{"formula": "LaAgCuGe2", "sg": "I-4m2", "case": "(100) surface, 4.3 Å film", "xc": "DFT-LDA", "WF [eV]": 4.04}
{"formula": "Nb₂HfN (100) surface", "sg": "P4/nmm, #129", "case": "4.9-Å-thick slab", "xc": "DFT (PBEsol)", "WF [eV]": 3.61}
{"formula": "Ga₅Au₂", "case": "(001) slab, slab thickness of about 10 Å, indexed in the ordered cell, Au atoms nearest the surface replaced with Cu", "xc": "hybrid DFT (HSE06)", "WF [eV]": 4.20}
{"formula": "Al₃CuRu (110) surface", "sg": "I4mm, #107", "case": "8.8-Å-thick slab", "xc": "DFT-LDA", "WF [eV]": 4.49}
{"formula": "Ru₂LaGeSi (100) surface", "sg": "I4mm, #107", "case": "8.5-Å-thick slab", "xc": "DFT (PBEsol)", "WF [eV]": 4.25}
{"formula": "WCoPt2", "sg": "I4/mmm", "case": "(100) surface, 3.8 Å film", "xc": "hybrid DFT (HSE06)", "WF [eV]": 5.17}
{"formula": "Cu3Sn2Bi", "sg": "P63/mmc", "case": "(10-10) surface, 3.6 Å film", "xc": "DFT (r2SCAN)", "remark": "doubtful: the k-mesh, or the interpolation on it, may be too coarse", "WF [eV]": 4.40}
{"formula": "Ru₅TiSi₄ (110) surface", "sg": "P4/mmm, #123", "case": "8.3-Å-thick slab", "xc": "hybrid DFT (HSE06)", "WF [eV]": 4.80}